{"formula": "Ca3AlGa2Si2TaO14", "sg": "C2", "xc": "DFT (LDA)", "remark": "doubtful: it includes the strain energy of another functional's geometry", "formation energy referenced to the P321 phases of Ca3Ga3Si2TaO14 and Ca3Al3Si2TaO14 [meV/atom]": 0.376}